Calculations on Sn3Pb3S2Se4(10-10) surface in P-3m1 (thickness t = 3.6 Å) with PET-OMAD-S (machine-learned potential) yield a γ_surf of 0.48 J/m2.

With DFT-r2SCAN, we obtain for V3Mg2O8(100) surface in C2/m (thickness t = 14.6 Å) a γ_surf of 1.22 J/m2.

Calculations on the (11-20) surface of MgSn2As2 in R-3m (8.1 Å film) with MACE-MPA-0 (machine-learned potential) yield a γ_surf of 0.40 J/m2.

Calculations on Cu4MnS5(100) surface in I-4 (thickness t = 12.1 Å) with DFT-PBEsol yield a γ_surf of 0.53 J/m2.

Calculations on Tc2P3(100) surface in C2/m (thickness t = 10.2 Å) with r2SCAN+SOC (remark: doubtful: it includes the strain energy of another functional's geometry) yield a γ_surf of 1.28 J/m2.

With PET-MAD-S 1.6 (machine-learned potential), we obtain for lanthanum platinum borocarbide(100) surface in I4/mmm (thickness t = 9.6 Å) a γ_surf of 1.79 J/m2.

Calculations on the (110) surface of Ba2AuP in Fm-3m (13.8 Å film) with DFT (LDA) (remark: doubtful: it includes the strain energy of another functional's geometry) yield a γ_surf of 0.63 J/m2.

With HSEsol, we obtain for NiZr3(110) surface in Cmcm (thickness t = 12.3 Å) (remark: doubtful: it includes the strain energy of another functional's geometry) a γ_surf of 2.06 J/m2.

With DFT (LDA), we obtain for TlCs4Cl5(110) surface in I4 (thickness t = 15.1 Å) (remark: doubtful: it includes the strain energy of another functional's geometry) a γ_surf of 0.20 J/m2.

With optB88-vdW, we obtain for the (10-10) surface of Hf6Sn2Ge in P-62m (19.6 Å film) (remark: doubtful: it includes the strain energy of another functional's geometry) a γ_surf of 1.88 J/m2.

Calculations on HgCaI2(11-20) surface in R-3m (thickness t = 6.6 Å) with DFT (LDA) (remark: doubtful: it includes the strain energy of another functional's geometry) yield a γ_surf of 0.23 J/m2.

Calculations on AuPdSrSi2(100) surface in I-4m2 (thickness t = 4.3 Å) with PET-MAD-S 1.6 (machine-learned potential) yield a γ_surf of 0.95 J/m2.

With optB88-vdW, we obtain for SnPd8Pt2(001) surface in C2/m (thickness t = 5.9 Å) (remark: doubtful: it includes the strain energy of another functional's geometry) a γ_surf of 2.14 J/m2.

Calculations on the (11-20) surface of Ta2WMoP4 in P-6m2 (4.9 Å film) with DFT-HSE06 (remark: doubtful: it includes the strain energy of another functional's geometry) yield a γ_surf of 2.37 J/m2.

With r2SCAN+SOC, we obtain for Hf2BN(001) surface in Cmcm (thickness t = 9.5 Å) (remark: doubtful: it includes the strain energy of another functional's geometry) a γ_surf of 2.72 J/m2.

Calculations on Al6CoRh2Ru3(001) surface in Immm (thickness t = 18.8 Å) with N12 (remark: doubtful: it includes the strain energy of another functional's geometry) yield a γ_surf of 2.47 J/m2.